| formula | symmetry | case | functional | remark | principal ¹⁷⁷Hf hyperfine value (smallest in size) [MHz] | principal ¹⁷⁷Hf hyperfine value (middle in size) [MHz] | principal ¹⁷⁷Hf hyperfine value (largest in size) [MHz] |
|---|---|---|---|---|---|---|---|
| m-HfO2 | - | Li–N defect pair (Li(i)–N(O)), charge +1, spin 1/2, on the O site with 3 Hf at a mean 2.08 Å, about C1 symmetry, nucleus: Hf with 6 O at 2.05 to 2.24 Å and 1 N at 2.14 Å, 2.14 Å from the atom with the most spin | HSE06 | this charge is never the stable one; the isotropic part lacks core polarization | -8.98 | -13.2 | -14.3 |
| HfZrO4 | Pc | Al on Hf's site next to Al on Zr's site, polar orthorhombic phase, Hf and Zr in alternate (001) planes, charge -1, spin 1/2, about C1 symmetry, nucleus: Hf with 7 O at 2.00 to 2.42 Å, 2.42 Å from the atom with the most spin | HSE06 | this charge is never the stable one; the isotropic part lacks core polarization | -10.3 | -10.8 | -11.7 |
| tetragonal HfSiO4 | I41/amd | vacancy–B defect pair (v(O)–B(Si)), charge +2, spin 1/2, about Cs symmetry, nucleus: Hf with 8 O at 2.10 to 2.31 Å, 4.07 Å from the atom with the most spin | HSE06 | the isotropic part lacks core polarization | -6.46 | -8.84 | -9.30 |
| AlN (aluminum nitride) | - | Hf–Ca defect pair (Hf(Al)–Ca(Al)), charge +1, spin 1/2, about C1 symmetry, nucleus: Hf with 4 N at 1.98 to 2.05 Å, part of the defect, 4.74 Å from the atom with the most spin | HSE06 | the isotropic part lacks core polarization | 0.00 | -0.05 | -0.11 |
| sapphire (Al2O3) | - | Hf–F defect pair (Hf(Al)–F(O)), charge +1, spin 1/2, about C1 symmetry, nucleus: Hf with 5 O at 1.99 to 2.12 Å and 1 F at 2.10 Å, part of the defect and with the most spin | HSE06 | hardly checked against measurements for such a metal; the orbital term is left out, and may be large; the isotropic part lacks core polarization | 17.6 | -20.2 | 34.2 |
| β-Si3N4 | P63/m | Ge on Si's site next to Hf on Si's site, charge -1, spin 1/2, about C1 symmetry, nucleus: Hf with 5 N at 2.00 to 2.66 Å, part of the defect and with the most spin | HSE06 | hardly checked against measurements for such a metal; this charge is never the stable one; the orbital term is left out, and may be large; the isotropic part lacks core polarization | 19.3 | 20.9 | 68.1 |
| β-Ga2O3 | C2/m | Mg–Hf defect pair (Mg(Ga)–Hf(Ga)), charge +1, spin 1/2, on the Ga site with 6 O at a mean 2.00 Å and the Ga site with 6 O at a mean 2.00 Å, about C1 symmetry, nucleus: Hf with 6 O at 1.97 to 2.18 Å, part of the defect, 4.8 Å from the atom with the most spin | HSE06 | the isotropic part lacks core polarization | -0.03 | -0.10 | -0.11 |